DFT results

Q: What does r2SCAN give for Ge2 Ni7 Si2 [No. 156] (pressurized to 9 GPa)?
A: The volumetric change is -4.257 %.